Computed values

## short-circuited Mo(110)/Hf$_{0.5}$Zr$_{0.5}$O$_{2}$(001)/Mo(110) capacitor with a polar Pca2_1 film, 8 cation planes thick, ordered alloy, bcc Mo strained to fit the film, abrupt single-domain model, polarization counted from cubic fluorite, with 1/2 O added and 1/2 H added for each outermost cation at its top interface
r2SCAN+rVV10 results
remark: not checked against measurements; such voltages were far off in lab checks, mostly with the wrong sign
V$_{built}$-in (top-electrode minus bottom-electrode electron barrier, zero electric displacement): 0.14 V

## short-circuited W(110)/Hf$_{0.5}$Zr$_{0.5}$O$_{2}$(001)/W(110) capacitor with a polar Pca2_1 film, 8 cation planes thick, ordered alloy, bcc W strained to fit the film, abrupt single-domain model, polarization counted from cubic fluorite, with 1/6 O removed for each outermost cation at its top interface
PBEsol on r2SCAN+rVV10 geometries results
remark: not checked against measurements; such voltages were far off in lab checks, mostly with the wrong sign
V$_{built}$-in (top-electrode minus bottom-electrode electron barrier, zero electric displacement): -0.08 V

## short-circuited Ru(0001)/Hf$_{0.5}$Zr$_{0.5}$O$_{2}$(111)/Ru(0001) capacitor with a polar Pca2_1 film, 6 cation planes thick, ordered alloy, hcp Ru strained to fit the film, abrupt single-domain model, polarization counted from cubic fluorite, with Y in place of all the outermost cations and 1/2 O removed for each outermost cation at its top interface
RPBE on r2SCAN+rVV10 geometries results
remark: not checked against measurements; such voltages were far off in lab checks, mostly with the wrong sign
V$_{built}$-in (top-electrode minus bottom-electrode electron barrier, zero electric displacement): 0.43 V

## (0001)-oriented wurtzite Al$_{0.67}$Sc$_{0.33}$N between short-circuited titanium-terminated TiN(111) electrodes, 8 cation planes thick, ordered alloy with zigzag chains of the rarer cation, rock-salt TiN strained to fit the film, abrupt single-domain model, with 1 N added for each outermost cation at its top interface
r2SCAN+rVV10 results
remark: not checked against measurements; the electrode is strained by up to 5.6%; an electrode reconstructed; such voltages were far off in lab checks, mostly with the wrong sign
V$_{built}$-in (top-electrode minus bottom-electrode electron barrier, zero electric displacement): 0.88 V